{"compound": "1T-PdTe2", "system": "sheared by +1.12% between the [1-100] and [0001] axes", "method": "PET-OMAD-S (machine-learned potential)", "lowest zone-center optical phonon frequency (negative if imaginary) [1/cm]": 70.30}
{"compound": "hexagonal HfB2", "system": "+1.6% strain along the [0001] axis, no transverse cell relaxation", "method": "optB88-vdW", "lowest zone-center optical phonon frequency (negative if imaginary) [1/cm]": 416.1}
{"compound": "TiMo", "space_group": "Cmmm", "system": "+1% uniaxial strain along [001]", "method": "LDA", "lowest zone-center optical phonon frequency (negative if imaginary) [1/cm]": 183.1}
{"compound": "In2Al5N7", "space_group": "I-4m2, No. 119", "method": "PET-OMat-S (machine-learned potential)", "lowest zone-center optical phonon frequency (negative if imaginary) [1/cm]": 84.04}
{"compound": "Sb2SeTe2", "system": "atomically thin sheet, +1% uniaxial strain along the shortest lattice vector", "method": "GGA-PBEsol", "lowest zone-center optical phonon frequency (negative if imaginary) [1/cm]": 50.16}
{"compound": "AgAl3", "space_group": "P-6m2, No. 187", "method": "WC", "lowest zone-center optical phonon frequency (negative if imaginary) [1/cm]": 89.40}
{"compound": "S", "space_group": "P3121, No. 152", "system": "+0.8% (11-20) biaxial strain", "method": "PBE+D4", "lowest zone-center optical phonon frequency (negative if imaginary) [1/cm]": 144.3}
{"compound": "Hf2Au", "space_group": "I4/mmm, No. 139", "system": "+4.5% (001) biaxial strain", "method": "revPBE", "lowest zone-center optical phonon frequency (negative if imaginary) [1/cm]": 79.01}